At the r2SCAN molecular dynamics level, a recoiling O atom in Si2N2O (sinoite structure, axes c < b < a, bonded to 2 Si, 200-atom cell at 0 K, kicked along [0.34 -0.12 -1], 70° from pointing at a bonded neighbour, on a line that passes 0.9 Å from the N atom 3.4 Å ahead, one trajectory after a recoil of 10.9 eV) shows a closest approach between any oxygen atom and any silicon atom in the cell of 1.54 Å and a d_min(Si–Si) reached in the cell of 2.45 Å.